Relaxed structures from a DFT study of a Si vacancy near the interface of pseudomorphic Si0.5Ge0.5 on Si(001)

They can include metastable forms and reference structures, such as a clean host or a free molecule. Learned potentials proposed many of the starting structures, and made any amorphous part.

A periodic cell (Ge60Si179, charge -2), relaxed in HSE06:
239
Lattice="12.174 0 0 0 12.174 0 0 0 33.1968" pbc="T T T"
Si 11.631 1.825 0.633
Si 6.691 4.276 0.646
Ge 10.365 5.486 0.643
Ge 7.935 0.604 0.662
Si 3.074 3.045 0.696
Ge 1.868 6.687 0.686
Si 5.49 7.982 0.663
Ge 9.139 9.175 0.676
Ge 0.663 10.321 0.661
Si 4.296 11.584 0.701
Ge 6.088 6.121 2.03
Ge 0.05 0.028 2.081
Si 3.673 1.223 2.083
Ge 7.263 2.458 2.085
Ge 11.02 3.633 2.067
Si 2.43 4.827 2.088
Ge 9.803 7.329 2.112
Si 1.249 8.508 2.1
Si 4.911 9.775 2.077
Si 8.495 10.97 2.107
Si 1.883 0.628 3.492
Si 5.457 1.797 3.501
Ge 9.144 3.048 3.498
Si 0.641 4.268 3.5
Ge 4.243 5.483 3.483
Ge 7.911 6.738 3.511
Si 11.655 7.888 3.5
Ge 3.073 9.161 3.494
Si 6.696 10.372 3.497
Ge 10.336 11.566 3.486
Si 6.085 0.003 4.889
Ge 1.229 2.435 4.93
Ge 4.867 3.622 4.933
Si 0.031 6.07 4.874
Si 3.652 7.311 4.889
Si 7.29 8.569 4.885
Ge 11.002 9.707 4.893
Si 2.476 11.016 4.891
Ge 9.73 1.216 4.979
Ge 8.503 4.875 4.951
Si 7.85 0.622 6.321
Si 6.689 4.22 6.348
Ge 10.398 5.482 6.34
Ge 1.847 6.664 6.306
Ge 5.476 7.907 6.284
Ge 9.126 9.094 6.315
Ge 0.651 10.43 6.327
Si 4.27 11.603 6.271
Si 11.579 1.82 6.369
Si 3.038 3.06 6.361
Ge 3.651 1.216 7.746
Si 7.255 2.414 7.716
Si 10.988 3.627 7.724
Si 2.459 4.85 7.748
Ge 1.197 8.527 7.734
Ge 4.845 9.78 7.699
Ge 8.545 10.99 7.721
Si 0.003 0.043 7.785
Ge 6.076 6.05 7.752
Si 9.713 7.279 7.757
Ge 9.12 3.015 9.081
Si 7.913 6.693 9.128
Si 10.374 11.549 9.144
Si 1.811 0.62 9.168
Si 5.476 1.866 9.152
Ge 0.623 4.237 9.164
Si 4.237 5.44 9.158
Ge 11.518 7.903 9.186
Ge 3.026 9.151 9.185
Ge 6.692 10.37 9.155
Si 4.817 3.636 10.548
Ge 8.498 4.868 10.528
Si 2.383 10.995 10.548
Ge 6.091 0.061 10.589
Ge 9.723 1.179 10.56
Si 1.252 2.412 10.585
Si 0.021 6.073 10.574
Ge 3.643 7.257 10.595
Ge 7.296 8.494 10.576
Si 10.898 9.752 10.562
Si 7.919 0.616 12.025
Ge 11.587 1.8 11.987
Si 3.035 3.043 11.977
Ge 6.646 4.218 11.973
Ge 10.353 5.489 11.962
Si 1.802 6.628 11.987
Si 5.471 7.878 11.988
Si 9.106 9.182 11.973
Ge 0.565 10.356 11.954
Ge 4.193 11.598 11.969
Si 3.618 1.25 13.378
Si 7.309 2.416 13.398
Ge 10.933 3.647 13.431
Si 2.408 4.837 13.389
Ge 6.027 6.071 13.441
Ge 9.664 7.337 13.386
Ge 1.187 8.47 13.368
Ge 4.856 9.719 13.367
Si 8.534 10.975 13.376
Si 12.132 12.143 13.408
Ge 1.796 0.604 14.776
Ge 5.454 1.821 14.8
Si 9.072 3.054 14.805
Si 0.609 4.26 14.791
Si 4.177 5.445 14.83
Si 7.88 6.657 14.82
Ge 11.508 7.931 14.843
Ge 3.028 9.067 14.829
Ge 6.707 10.37 14.796
Si 10.327 11.548 14.781
Ge 9.685 1.204 16.191
Ge 1.175 2.448 16.231
Si 4.831 3.657 16.206
Si 8.484 4.853 16.197
Ge 12.143 6.042 16.24
Si 3.604 7.238 16.245
Ge 7.278 8.484 16.228
Si 10.903 9.778 16.222
Ge 2.397 10.938 16.248
Si 6.048 12.167 16.228
Si 7.852 0.583 17.604
Si 11.506 1.808 17.626
Si 3.04 3.041 17.6
Si 6.66 4.255 17.564
Si 10.28 5.421 17.617
Si 1.789 6.691 17.644
Si 5.411 7.883 17.606
Si 9.117 9.132 17.611
Si 0.526 10.345 17.625
Si 4.252 11.557 17.614
Si 7.261 2.428 18.945
Si 3.619 1.21 18.962
Si 10.877 3.6 19.009
Si 2.401 4.846 18.971
Si 6.053 6.062 18.951
Si 9.713 7.284 18.95
Si 1.132 8.522 18.997
Si 4.827 9.721 18.97
Si 8.469 10.939 18.978
Si 12.096 12.16 18.999
Si 1.778 0.599 20.313
Si 5.446 1.821 20.311
Si 0.562 4.232 20.321
Si 4.228 5.463 20.318
Si 7.885 6.679 20.296
Si 2.981 9.133 20.322
Si 6.651 10.321 20.342
Si 9.055 2.956 20.388
Si 11.472 7.923 20.384
Si 10.268 11.54 20.382
Si 6.041 0.004 21.678
Si 1.151 2.403 21.69
Si 4.838 3.642 21.677
Si 8.492 4.854 21.661
Si 12.145 6.071 21.672
Si 3.624 7.299 21.663
Si 7.295 8.484 21.679
Si 2.356 10.952 21.687
Si 9.581 1.104 21.818
Si 10.778 9.725 21.804
Si 3.004 3.022 23.025
Si 6.673 4.267 23.025
Si 10.329 5.455 23.02
Si 1.806 6.695 23.017
Si 5.449 7.932 23.004
Si 0.519 10.34 23.043
Si 4.216 11.537 23.005
Si 11.487 1.767 23.051
Si 8.901 9.206 23.25
Si 7.752 0.394 23.258
Si 5.166 9.848 24.347
Si 3.612 1.192 24.374
Si 7.261 2.422 24.356
Si 10.932 3.63 24.38
Si 2.433 4.871 24.369
Si 6.106 6.116 24.364
Si 9.752 7.302 24.35
Si 1.285 8.552 24.374
Si 11.991 12.106 24.442
Si 7.599 10.653 25.044
Si 3.217 9.199 25.639
Si 1.75 0.581 25.707
Si 5.46 1.826 25.735
Si 9.106 3.01 25.729
Si 0.603 4.262 25.719
Si 4.279 5.496 25.71
Si 7.953 6.704 25.735
Si 11.598 7.94 25.713
Si 10.043 11.458 25.738
Si 7.452 8.728 26.832
Si 6.309 12.094 26.833
Si 3.716 7.363 27.03
Si 2.513 10.966 27.034
Si 9.762 1.195 27.089
Si 1.234 2.437 27.069
Si 4.883 3.67 27.067
Si 8.541 4.86 27.07
Si 0.029 6.11 27.066
Si 10.992 9.77 27.081
Si 5.617 8.018 28.268
Si 4.428 11.575 28.273
Si 7.911 0.638 28.408
Si 11.591 1.836 28.424
Si 3.07 3.056 28.417
Si 6.717 4.272 28.428
Si 10.374 5.486 28.424
Si 1.883 6.731 28.397
Si 9.165 9.125 28.406
Si 0.681 10.361 28.394
Si 3.738 1.196 29.701
Si 6.132 6.164 29.698
Si 4.931 9.762 29.695
Si 8.551 10.975 29.749
Si 0.061 0.006 29.763
Si 7.321 2.444 29.791
Si 10.992 3.663 29.784
Si 2.474 4.899 29.764
Si 9.757 7.313 29.779
Si 1.259 8.545 29.768
Si 1.909 0.608 31.101
Si 5.49 1.842 31.137
Si 9.158 3.051 31.134
Si 0.657 4.275 31.128
Si 4.315 5.527 31.099
Si 7.923 6.709 31.126
Si 11.596 7.928 31.114
Si 3.112 9.153 31.091
Si 6.72 10.364 31.104
Si 10.388 11.58 31.104
Si 9.801 1.227 32.483
Si 1.287 2.437 32.478
Si 4.872 3.68 32.486
Si 8.504 4.867 32.477
Si 0.036 6.106 32.462
Si 3.707 7.341 32.476
Si 7.301 8.54 32.477
Si 10.983 9.757 32.463
Si 2.519 10.966 32.48
Si 6.082 12.172 32.479

A periodic cell (Ge60Si179, charge -1, net moment 1 μB), relaxed in HSE06:
239
Lattice="12.174 0 0 0 12.174 0 0 0 33.1968" pbc="T T T"
Si 11.608 1.835 0.649
Si 6.686 4.289 0.645
Ge 10.35 5.492 0.644
Ge 7.923 0.614 0.671
Si 3.066 3.052 0.693
Ge 1.843 6.689 0.681
Si 5.479 7.99 0.666
Ge 9.128 9.183 0.683
Ge 0.645 10.326 0.67
Si 4.284 11.594 0.702
Ge 6.083 6.13 2.033
Ge 0.039 0.035 2.089
Si 3.667 1.232 2.083
Ge 7.257 2.472 2.088
Ge 11.005 3.644 2.076
Si 2.421 4.833 2.085
Ge 9.794 7.334 2.115
Si 1.238 8.511 2.102
Si 4.904 9.784 2.078
Si 8.488 10.979 2.112
Si 1.878 0.632 3.493
Si 5.452 1.804 3.502
Ge 9.136 3.055 3.507
Si 0.636 4.271 3.502
Ge 4.236 5.489 3.482
Ge 7.906 6.743 3.516
Si 11.649 7.89 3.503
Ge 3.067 9.163 3.492
Si 6.69 10.377 3.499
Ge 10.33 11.569 3.494
Si 6.085 0.01 4.89
Ge 1.229 2.438 4.931
Ge 4.864 3.629 4.933
Si 0.032 6.074 4.876
Si 3.652 7.316 4.89
Si 7.289 8.575 4.888
Ge 11.001 9.709 4.897
Si 2.475 11.02 4.89
Ge 9.729 1.222 4.983
Ge 8.501 4.882 4.958
Si 7.851 0.623 6.323
Ge 10.402 5.483 6.343
Ge 1.85 6.665 6.307
Ge 5.478 7.909 6.286
Ge 9.128 9.095 6.318
Ge 0.654 10.43 6.328
Si 4.272 11.605 6.271
Si 11.582 1.821 6.371
Si 3.04 3.061 6.362
Si 6.689 4.223 6.35
Ge 3.657 1.217 7.746
Si 7.261 2.416 7.717
Si 10.996 3.628 7.726
Si 2.466 4.852 7.749
Ge 1.206 8.528 7.737
Ge 4.852 9.783 7.7
Ge 8.552 10.992 7.723
Si 0.01 0.043 7.787
Ge 6.083 6.053 7.755
Si 9.722 7.281 7.759
Ge 9.131 3.012 9.08
Si 7.924 6.691 9.129
Si 10.385 11.546 9.146
Si 1.82 0.617 9.17
Si 5.485 1.865 9.152
Ge 0.633 4.235 9.165
Si 4.246 5.439 9.159
Ge 11.529 7.901 9.188
Ge 3.037 9.151 9.188
Ge 6.701 10.368 9.156
Si 4.83 3.635 10.548
Ge 8.516 4.865 10.526
Ge 6.105 0.06 10.588
Ge 9.737 1.177 10.56
Si 1.267 2.41 10.586
Si 0.037 6.071 10.576
Ge 3.658 7.256 10.596
Ge 7.311 8.492 10.576
Si 10.913 9.749 10.565
Si 2.397 10.994 10.552
Si 7.935 0.61 12.023
Ge 11.604 1.794 11.987
Si 3.051 3.04 11.978
Ge 6.666 4.212 11.968
Ge 10.373 5.481 11.963
Si 1.821 6.623 11.99
Si 5.49 7.874 11.988
Si 9.123 9.175 11.974
Ge 0.582 10.349 11.959
Ge 4.211 11.598 11.97
Si 3.642 1.251 13.38
Si 7.33 2.412 13.395
Ge 10.956 3.64 13.433
Si 2.432 4.832 13.392
Ge 6.056 6.064 13.435
Ge 9.687 7.329 13.386
Ge 1.207 8.463 13.373
Ge 4.878 9.717 13.364
Si 8.556 10.97 13.374
Si 12.153 12.138 13.411
Ge 1.822 0.6 14.776
Ge 5.481 1.819 14.803
Si 9.093 3.046 14.803
Si 0.634 4.252 14.793
Si 4.214 5.432 14.824
Si 7.906 6.645 14.82
Ge 11.529 7.916 14.847
Ge 3.055 9.061 14.827
Ge 6.731 10.364 14.793
Si 10.349 11.539 14.782
Ge 9.709 1.198 16.188
Ge 1.21 2.445 16.236
Si 4.869 3.654 16.215
Si 8.508 4.84 16.201
Ge 12.161 6.025 16.248
Si 3.649 7.228 16.227
Ge 7.311 8.477 16.221
Si 10.929 9.768 16.221
Ge 2.429 10.935 16.245
Si 6.079 12.161 16.225
Si 7.881 0.574 17.606
Si 11.531 1.806 17.616
Si 3.082 3.031 17.607
Si 6.696 4.247 17.587
Si 10.294 5.397 17.632
Si 1.838 6.672 17.612
Si 5.452 7.87 17.599
Si 9.146 9.12 17.611
Si 0.557 10.339 17.615
Si 4.288 11.548 17.612
Si 1.199 8.502 18.949
Si 3.663 1.196 18.969
Si 7.292 2.408 18.964
Si 10.892 3.571 19.03
Si 2.437 4.842 18.964
Si 6.098 6.07 18.967
Si 9.739 7.272 18.954
Si 4.877 9.709 18.96
Si 8.503 10.932 18.976
Si 12.12 12.162 18.981
Si 1.8 0.6 20.289
Si 5.486 1.8 20.342
Si 0.592 4.226 20.306
Si 4.264 5.461 20.315
Si 7.921 6.698 20.339
Si 11.559 7.883 20.317
Si 3.031 9.12 20.294
Si 6.694 10.306 20.346
Si 9.071 2.907 20.436
Si 10.308 11.525 20.372
Si 2.387 10.944 21.632
Si 1.173 2.402 21.668
Si 4.858 3.635 21.676
Si 8.516 4.838 21.672
Si 0.008 6.059 21.658
Si 3.667 7.303 21.657
Si 7.392 8.541 21.745
Si 10.912 9.682 21.7
Si 6.074 12.133 21.713
Si 9.598 1.022 21.89
Si 11.523 1.771 23.043
Si 3.012 3.034 23.013
Si 6.69 4.239 23.027
Si 10.355 5.461 23.012
Si 1.836 6.695 23.006
Si 5.503 7.929 23.002
Si 0.586 10.337 22.997
Si 4.192 11.565 22.975
Si 9.143 9.291 23.199
Si 7.728 0.289 23.392
Si 9.777 7.328 24.321
Si 4.914 9.795 24.323
Si 3.639 1.22 24.364
Si 7.276 2.397 24.392
Si 10.949 3.634 24.368
Si 2.436 4.874 24.365
Si 6.104 6.097 24.365
Si 1.245 8.534 24.354
Si 12.149 12.133 24.393
Si 6.879 10.698 25.323
Si 10.23 11.459 25.566
Si 1.814 0.613 25.715
Si 5.435 1.894 25.742
Si 9.118 3.038 25.722
Si 0.606 4.267 25.716
Si 4.264 5.513 25.711
Si 7.951 6.75 25.683
Si 11.59 7.919 25.712
Si 3.086 9.172 25.694
Si 7.395 8.746 26.834
Si 6.116 0.041 26.996
Si 9.751 1.153 26.995
Si 3.68 7.354 27.049
Si 10.985 9.78 27.029
Si 1.22 2.445 27.069
Si 4.854 3.71 27.09
Si 8.533 4.905 27.055
Si 0.025 6.104 27.07
Si 2.46 10.979 27.06
Si 5.568 8.033 28.282
Si 7.924 0.637 28.385
Si 11.554 1.821 28.391
Si 3.04 3.074 28.433
Si 6.712 4.297 28.418
Si 10.361 5.498 28.418
Si 1.857 6.729 28.419
Si 9.147 9.181 28.363
Si 0.631 10.372 28.403
Si 4.302 11.588 28.382
Si 6.12 6.177 29.703
Si 9.73 7.343 29.742
Si 4.903 9.764 29.734
Si 0.028 0.021 29.766
Si 3.68 1.236 29.757
Si 7.319 2.455 29.766
Si 10.969 3.658 29.763
Si 2.452 4.907 29.784
Si 1.235 8.557 29.77
Si 8.533 10.99 29.753
Si 1.86 0.624 31.131
Si 5.488 1.854 31.132
Si 9.145 3.058 31.128
Si 0.626 4.274 31.127
Si 4.3 5.538 31.105
Si 7.915 6.731 31.118
Si 11.564 7.946 31.102
Si 3.08 9.155 31.112
Si 6.707 10.375 31.115
Si 10.367 11.594 31.113
Si 0.006 6.115 32.449
Si 6.073 0.013 32.483
Si 9.782 1.24 32.489
Si 1.256 2.454 32.498
Si 4.871 3.69 32.485
Si 8.494 4.881 32.466
Si 3.688 7.346 32.488
Si 7.292 8.55 32.482
Si 10.965 9.768 32.466
Si 2.497 10.977 32.492
